First-principles data

* amorphous In-Ga oxide (In:Ga = 2:1), In atom (bonded to 6 O; to 5 O without the defect; 2.72 Å from the defect) at an O vacancy holding one H (charge +1; as H on metal; the missing O was bonded to 2 In and 2 Ga; nearest metals Ga at 1.8 Å, Ga at 2.6 Å, In at 2.7 Å, Ga at 3.5 Å and Ga at 3.5 Å): HSE06 on r2SCAN geometries (remark: such values missed their lab check, which had only other elements; a learned potential made the glass; includes a lasting rearrangement of the glass) quadrupole coupling C_Q of ¹¹⁵In -430 MHz